{"formula": "2H-aluminium nitride", "case": "Al-site Cr, charge -1, spin 2, about C3v symmetry, nucleus: Al with 4 N at 1.83 to 1.91 Å, 3.12 Å from the atom with the most spin, mean of 6 alike", "xc": "DFT-HSE06", "remark": "the isotropic part lacks core polarization", "principal ²⁷Al hyperfine value (smallest in size) [MHz]": 3.19, "principal ²⁷Al hyperfine value (middle in size) [MHz]": 3.80, "principal ²⁷Al hyperfine value (largest in size) [MHz]": 5.17}